Simulation summary

| compound | method | remark | activation barrier from the separately adsorbed reactants [eV] |
|---|---|---|---|
| conversion of surface-bound cyclo[CH(O)CHCHCHCH] to cyclo[CCH(O)CHCHCH] by O adatoms, with OH* as co-product, on Ru(10$\bar{1}$5) | rev-vdW-DF2 | this method missed its lab check | 1.56 |
| conversion of adsorbed MoO(C$_{2}$H$_{5}$)F$_{3}$ and adsorbed hydrogen into adsorbed MoOF$_{3}$ and adsorbed C$_{2}$H$_{6}$ on Mo(110) | RPBE//rev-vdW-DF2 | - | 0.98 |